Calculated properties

[r2SCAN+SOC] barium gold germanide BaAuGe [P6_3/mmc, No. 194], substitutional In impurity at the Au site, 1 in 8 (remark: doubtful: it includes the strain energy of another functional's geometry): substitution energy = 0.02 eV
[r2SCAN+SOC] Ca-Sc-Au compound CaScAu4 [P4/mmm, No. 123], substitutional Pt impurity at the Au site (next to 5 Au, 4 Ca and 1 Sc), 1 in 16: substitution energy = 0.18 eV
[rev-vdW-DF2] sulfur trioxide [P2_1/c, No. 14], substitutional Pd impurity at the S site, 1 in 8 (remark: doubtful: two programs disagree under rev-vdW-DF2): substitution energy = 6.14 eV
[r2SCAN+D3(BJ)] SnPtS3Te [Cm], P substituting for Te (site 1 of 2), 1 in 4: substitution energy = 0.78 eV
[DFT-PBEsol] FeGa3 [P42/mnm], Bi substituting for Fe, 1 in 8 (remark: doubtful): substitution energy = 5.11 eV
[WC] La2Au3Cu [Pmm2], Ni substituting for Au (next to 3 Au), 1 in 12 (remark: doubtful: it includes the strain energy of another functional's geometry): substitution energy = 0.99 eV
[DFT-r2SCAN] magnesium copper oxide Mg4CuO5 [I4/mmm, No. 139], substitutional Sb impurity at the Cu site, 1 in 5: substitution energy = 0.13 eV
[vdW-DF-C09] tetradymite-type Sb2SeTe2, substitutional Ti impurity at the Sb site, 1 in 14 (remark: doubtful: it includes the strain energy of another functional's geometry): substitution energy = -1.34 eV
[DFT-r2SCAN] potassium cadmium arsenide KCd4As3 [R-3m, No. 166], substitutional Se impurity at the As site (8-fold site), 1 in 12: substitution energy = -0.29 eV
[DFT-PBEsol] calcium chromium fluoride CaCrF5 [C2/m, No. 12], substitutional Mn impurity at the Cr site (site 1 of 2), 1 in 4 (remark: doubtful: two programs disagree under PBEsol): substitution energy = 1.11 eV
[vdW-DF-cx] Ca5Ir3O12 [P-62m], In substituting for Ir, 1 in 6 (remark: doubtful: it includes the strain energy of another functional's geometry): substitution energy = -0.66 eV
[DFT-PBEsol] Y-Cu-Ga compound Y5Cu4Ga [P4/mmm, No. 123], substitutional Ge impurity at the Ga site, 1 in 4: substitution energy = -0.24 eV
[DFT-HSE06] vanadium niobium oxide VNb4O12 [P1, No. 1], substitutional Hf impurity at the Nb site (site 2 of 4), 1 in 8 (remark: doubtful: two programs disagree under PBEsol): substitution energy = -1.12 eV
[DFT-r2SCAN] niobium telluride Nb3Te4 [P6_3/m, No. 176], substitutional Bi impurity at the Nb site, 1 in 12: substitution energy = 2.61 eV
[DFT-PBEsol] Cu2PdGeSe4 [I-42m, No. 121], substitutional Sb impurity at the Se site, 1 in 16: substitution energy = 0.50 eV
[SevenNet-0 (machine-learned potential)] Pd4Ag3Cu [C2/m], Cd substituting for Pd, 1 in 16: substitution energy = -0.49 eV
[DFT-r2SCAN] La-Ru-Co compound LaRuCo2 [R3m, No. 160], substitutional Ba impurity at the La site, 1 in 8 (remark: doubtful: it includes the strain energy of another functional's geometry): substitution energy = 1.29 eV
[DFT-HSE06] In4Ga2PAs5 [Pmm2, No. 25], substitutional Ge impurity at the As site (site 3 of 5), 1 in 10 (remark: doubtful: it includes the strain energy of another functional's geometry): substitution energy = 1.57 eV
[DFT (LDA)] ScRhAu2 [P4/mmm], Zr substituting for Sc, 1 in 8 (remark: doubtful: it includes the strain energy of another functional's geometry): substitution energy = 0.82 eV
[PET-MAD-S 1.6 (machine-learned potential)] Ga4AlP3Sb2 [Cm], Ge substituting for Ga (site 2 of 4), 1 in 12: substitution energy = 0.97 eV
[DFT-HSE06] magnesium heptaboride [C2/m, No. 12], substitutional O impurity at the B site (site 1 of 5), 1 in 56 (remark: doubtful: it includes the strain energy of another functional's geometry): substitution energy = 1.72 eV
[DFT-PBEsol] uranium rhenium boride UReB3 [P6_3/mmc, No. 194], substitutional Zr impurity at the U site, 1 in 12: substitution energy = -0.22 eV
[r2SCAN+rVV10+SOC] In4Ga3P3Sb4 [P1, No. 1], substitutional Al impurity at the In site (site 2 of 4), 1 in 8 (remark: doubtful: it includes the strain energy of another functional's geometry): substitution energy = -0.24 eV
[DFT-PBEsol] YSc5N6 [P4/mmm], Hf substituting for Sc (site 2 of 3), 1 in 20 (remark: doubtful): substitution energy = -0.90 eV
[DFT-r2SCAN] montebrasite (LiHAlPO5), substitutional Ge impurity at the P site, 1 in 4: substitution energy = 5.62 eV
[DFT-PBEsol] LaAgSeTe [P2_1/c, No. 14], substitutional I impurity at the Te site, 1 in 8: substitution energy = 0.42 eV
[MACE-MPA-0 (machine-learned potential)] barium bismuth tantalum oxide Ba2BiTaO6 [R-3, No. 148], substitutional Sr impurity at the Ba site, 1 in 8: substitution energy = 0.08 eV
[AM05] BaScAgS2Se [Cmcm, No. 63], substitutional Cd impurity at the Ag site, 1 in 6 (remark: doubtful: it includes the strain energy of another functional's geometry): substitution energy = 0.37 eV
[DFT-HSE06] Al4N2PAs [P3m1, No. 156], substitutional Se impurity at the As site, 1 in 4 (remark: doubtful: it includes the strain energy of another functional's geometry): substitution energy = -0.01 eV
[PET-OMat-S (machine-learned potential)] Ti5In6 [C2/m], V substituting for Ti (site 2 of 3), 1 in 15: substitution energy = 0.64 eV
[PET-OMat-S (machine-learned potential)] BaMgTe2O7 [Ama2, No. 40], substitutional Sr impurity at the Ba site, 1 in 4: substitution energy = 0.18 eV
[DFT-HSE06] hafnium zirconium oxide Hf3ZrO [P1, No. 1], substitutional N impurity at the O site (next to 5 Hf and 1 Zr), 1 in 6: substitution energy = 1.50 eV